Computed values

With r²SCAN+rVV10, we obtain for Si-Y-O-N glass (cation ratio Si:Y = 76:24, N/(N+O) = 0.08) (remark: a learned potential made the glass) a mass per unit volume of 3.117 g cm⁻³, a Young's modulus (Y) of 78.4 GPa, an average coordination number of the cations of 4.53, an avg. bond length of 1.866 Å and a formation energy relative to the pure elements of -2.97 eV atom⁻¹.

Calculations on AlTiZrOx glass (Al:Ti:Zr = 70:18:12) with r²SCAN with HSE06's shift (remark: a learned potential made the glass) yield a calculated Tauc optical gap of 4.50 eV and a refractive index n at λ = 633 nm of 1.895.

Calculations on Ni–Co–Fe–B glass (43 at.% Ni, 30 at.% Co, 10 at.% Fe and 17 at.% B) with r²SCAN (remark: a learned potential made the glass) yield a mass per unit volume of 8.296 g cm⁻³, a mean coordination number (MCN) of 11.9, an avg. bond length of 2.408 Å and a formation energy relative to the pure elements of 0.0112 eV atom⁻¹.

With r²SCAN, we obtain for Fe–Co–P glass (70 at.% Fe, 5 at.% Co and 25 at.% P) (remark: a learned potential made the glass) a mass per unit volume of 7.087 g cm⁻³, a mean coordination number (MCN) of 12.0, an avg. bond length of 2.544 Å and a formation energy relative to the pure elements of -0.161 eV atom⁻¹.

With r²SCAN with HSE06's shift, we obtain for Si-Sr-O-N glass (cation ratio Si:Sr = 90:10, N/(N+O) = 0.06) (remark: a learned potential made the glass) a calculated Tauc optical gap of 6.42 eV and a refractive index n at λ = 633 nm of 1.540.

With r²SCAN with HSE06's shift, we obtain for As–Sb–Te glass (7 at.% As, 39 at.% Sb and 54 at.% Te) (remark: a learned potential made the glass) a refractive index n at λ = 1550 nm of 5.238.

With r²SCAN+D3, we obtain for Ge–Si–S glass (15 at.% Ge, 20 at.% Si and 65 at.% S) (remark: a learned potential made the glass) an energy of formation (E_form) of -0.490 eV atom⁻¹.

Calculations on Ge–Sb–S glass (29 at.% Ge, 15 at.% Sb and 56 at.% S) with a learned potential yield a density (d) of 3.529 g cm⁻³, an atomic number density ρ_0 of 37.10 atoms/nm³ and an average CN of 2.745.

Calculations on Ti–Y–Cu–Mg glass (55 at.% Ti, 26 at.% Y, 12 at.% Cu and 7 at.% Mg) with r²SCAN (remark: a learned potential made the glass) yield a mass per unit volume of 4.670 g cm⁻³, a mean coordination number (MCN) of 11.9, an avg. bond length of 3.067 Å and a formation energy relative to the pure elements of 0.129 eV atom⁻¹.

Calculations on Ge–As–Sb–Se glass (10 at.% Ge, 10 at.% As, 35 at.% Sb and 45 at.% Se) with r²SCAN with HSE06's shift (remark: a learned potential made the glass; this method failed a lab check: Tauc gap, between like materials) yield a calculated Tauc optical gap of 0.973 eV.

With r²SCAN+D3, we obtain for amorphous As24Ge11.5Se36.8S27.7 (remark: a learned potential made the glass) an energy of formation (E_form) of -0.114 eV atom⁻¹.

With r²SCAN, we obtain for amorphous Fe43B30Co17Al10 (remark: a learned potential made the glass) a mass per unit volume of 6.731 g cm⁻³, a mean coordination number (MCN) of 11.8, an avg. bond length of 2.403 Å and a formation energy relative to the pure elements of -0.0548 eV atom⁻¹.